First-principles data

With DFT-r2SCAN, we obtain for Bi at the coincidence interface of Mo(110) with Ru(0001) (most stable site, one solute atom per 1.05 nm², matched at 15:16 surface cells, rotated by 24.7°, Ru strained by 3% and 0.9%) (remark: an idealized interface, with no sites tried inside the Ru) a nearest Ru neighbour distance from the Bi solute of 2.57 angstrom, a nearest Mo neighbour distance from the Bi solute of 2.78 angstrom, a Bader charge on the Bi solute atom of -0.18 e and a Voronoi volume of the Bi solute of 17.6 Å³.